formula & space group & theory & result \\
\hline
LaMoO$_{4}$ & P4/nbm, #125 & HSE06 & sizes of the largest moments within atomic spheres (Mo) 0.47 μB \\
strontium yttrium plutonium nitride Sr3Y2PuN6 & C2/m & r2SCAN & magnetisation 0.12 T \\
CrIr$_{3}$ & Pmmn, #59 & r2SCAN + SOC & magnetic anisotropy constant 4.60 MJ/m³; magnetic anisotropy energy 1.6 meV per magnetic atom \\
Ni$_{2}$Pd & I4/mmm, #139 & r2SCAN & colour CIELAB (L*) 87; colour CIELAB (a*) 2; colour CIELAB (b*) 6; colour CIELAB (C*) 6 \\
SrBiTeO$_{6}$ & P$\bar{3}$1c, #163 & r2SCAN & elastic constant (C11) 181 GPa; elastic constant (C12) 106 GPa; elastic constant (C13) 49.6 GPa; elastic constant (C33) 79.6 GPa; elastic constant (C44) 38.7 GPa; elastic constant (C15) 11.1 GPa \\
ordered Hf$_{0.5}$Zr$_{0.5}$Ga & I4$_{1}$md, #109 & r2SCAN & formation energy -0.66 eV/atom \\
RaCuP$_{2}$O$_{7}$ & P$\bar{1}$, #2 & r2SCAN+U & energy above hull 0.0 meV/atom; density 5.17 g/cm³; formation energy with spin-orbit coupling -2.518 eV/atom \\
Tl$_{3}$GdS$_{3}$ & P2$_{1}$/m, #11 & HSE06 & calculated band gap 1.58 eV \\